First-principles data

According to HSEsol, NbIn2CsSe6 [No. 1] has a calculated VBM–CBM gap of 2.09 eV. According to DD-RSH-CAM with spin-orbit coupling, SrRbBr3 [No. 63] has a calculated VBM–CBM gap of 7.44 eV.